ordered Hf₀.₅Ti₀.₅Au (P4mm), -1.5% biaxial strain parallel to (001) | r2SCAN | strain normal to the (001) plane 1.827 %
Ca2Co2CSi (C2/m) | r2SCAN+rVV10 | density of states within about 0.4 eV of the Fermi level 0.373 states/eV per atom
SiO₂ (silica) (C2) | EV93 | computed band gap 5.76 eV; vs expt.: SiO2 (phase not stated): band gap 9.0 eV (indirect)
In₂Ga₂Al₃As₇ (R3m) | PET-OMat-S (machine-learned potential) | bulk modulus 58 GPa